Simulation summary

r2SCAN meta-GGA predicts that (001) cleavage through a layer of substitutional C on Si sites in MoSi2 (I4/mmm) (C11b structure, 2.44 C per nm² or 1 per 4 primitive cells of the plane, neutral cell, cut between atomic planes 1.33 Å apart, with Si outermost on both sides) has a rigid decohesion energy at an opening of 0.25 Å of 0.360 J/m², a rigid decohesion energy at an opening of 0.45 Å of 0.921 J/m², a rigid decohesion energy at an opening of 0.56 Å of 1.260 J/m², a rigid decohesion energy at an opening of 0.65 Å of 1.538 J/m², a rigid decohesion energy at an opening of 0.9 Å of 2.267 J/m² and a rigid decohesion energy at an opening of 1.4 Å of 3.335 J/m².